Calculated properties

compound; symmetry; method; enthalpy of formation [eV per atom]
ZnNiRhSc; F-43m; GGA-PBEsol; -0.59
HfCdSb; P4/nmm; PET-OMat-S (machine-learned potential); -0.27